First-principles data

- NbTa₂Mo intermetallic [No. 225]: r2SCAN density ρ 13.25 g cm⁻³, average nearest-neighbor distance ⟨dNN⟩ 2.820 Å, lattice constant a 6.512 Å, mean distance d_avg of the 8 nearest atoms from the Ta site 2.820 Å
- C4 Si1 Ta2 W1 [No. 156]: r2SCAN density ρ 10.05 g cm⁻³, average nearest-neighbor distance ⟨dNN⟩ 1.977 Å, lattice constant a 3.251 Å, unit-cell parameter c 11.22 Å, mean distance d_avg of the 4 nearest atoms from the W site 2.061 Å
- TiAgAl₅ intermetallic [No. 123]: r2SCAN density ρ 4.070 g cm⁻³, average nearest-neighbor distance ⟨dNN⟩ 2.697 Å, lattice constant a 3.962 Å, unit-cell parameter c 7.553 Å, mean distance d_avg of the 8 nearest atoms from the Ag site 2.656 Å
- ruthenium germanide (Ru₂Ge) [No. 71]: r2SCAN density ρ 10.58 g cm⁻³, average nearest-neighbor distance ⟨dNN⟩ 2.529 Å, lattice constant a 2.877 Å, length of lattice vector b 4.414 Å, unit-cell parameter c 6.789 Å, mean distance d_avg of the 6 nearest atoms from the Ge site 2.542 Å